{"compound": "wurtzite indium phosphide", "method": "DD-r²SCANH with spin-orbit coupling", "smallest vertical gap relative to the band gap Eg, both from DD-r2SCANH [eV]": 0.00}
{"compound": "La3AcN2Te3", "space_group": "Cm", "method": "r²SCANh", "calculated minimum direct energy gap [eV]": 2.09, "ρ_calc [g/cc]": 6.45, "E_compound − E_competing phases [meV atom⁻¹]": 56}
{"compound": "Al1 F6 Fe1 Li1", "space_group": "C2", "method": "r²SCAN+U", "ρ_calc [g/cc]": 3.65, "E_compound − E_competing phases [meV atom⁻¹]": 1}
{"compound": "Ge1 O3 Rb2", "space_group": "Cmc21", "method": "r²SCAN+U", "formation energy from the elements [eV atom⁻¹]": -1.94}